Computed values

HSE06 predicts that NbW3Ni4Ge4 [Pm] (+1.5% biaxial strain in the (001) plane) has a calculated band gap of 0.00 eV.
PBEsol predicts that Sc2Fe3Ir [R-3m] (120° magnetically ordered state) has a density of states within about 0.2 eV of the Fermi level of 0.980 states/eV per atom, a largest spin moment on one atom of 1.528 μB and an energy relative to the parallel start of 86.53 meV per Fe atom.
HSE06 gives AuNi2InSb [P3m1] a volume of 16.9 Å³/atom.
BEEF-vdW predicts that HfZrNi2Au [Cmmm] (-1% biaxial strain in the (001) plane) (remark: doubtful) has a density of states within about 0.2 eV of the Fermi level of 0.654 states/eV per atom.
MS-B86bl predicts that V5Mo3 [P4/mmm] (ε_[001] = +2.4%, uniaxial) has a density of states within about 0.2 eV of the Fermi level of 1.074 states/eV per atom.
PET-OMat-S (machine-learned potential) predicts that iron diboride [P6/mmm] (remark: without LO-TO splitting) has a highest zone-center phonon frequency of 826 cm-1.
AM05 predicts that CaIn2SrCl6 [R3] has a hole mass (harmonic mean over directions) of 4.508 m_e.
PBEsol+DMFT gives Ta5Ru [C2/m] a largest lasting moment of a d shell in the paramagnet of 0.029 μB, a largest instantaneous moment of a d shell of 1.510 μB and a mass enhancement of the quasiparticles of 1.013.